r2SCAN meta-GGA run on CuAl2 (space group I4/mcm), H in an interstitial position (H_i), θ-phase supercell with 96 lattice sites finished: highest principal value of the elastic dipole tensor = 8.7 eV